{"formula": "nickel monosilicide(110) surface", "sg": "P4/mmm, #123", "case": "9.2 Å film", "xc": "DFT-r2SCAN", "near-Fermi-level density of states (DOS, window half-width ≈ 0.2 eV) [states/eV per atom]": 0.475}
{"formula": "Ca2ScPd3As4", "sg": "P-4m2", "case": "Lu substituting for Sc, 1 in 4", "xc": "optB86b-vdW", "near-Fermi-level density of states (DOS, window half-width ≈ 0.4 eV) [states/eV per atom]": 0.383}